{"compound": "V_O + 2 H near the a-Al2O3/a-SiO2 interface", "system": "0.5 Å from interface 1 on the amorphous SiO2 side", "method": "HSE06", "remark": "one site in one model; shallow levels aren't counted; the passivant doesn't stay bonded at the defect; includes a wider rearrangement of the stack", "stable charge state at the VBM of amorphous Al2O3 [e]": 4, "thermodynamically stable charge state for EF at the a-Al2O3 CBM [e]": -2}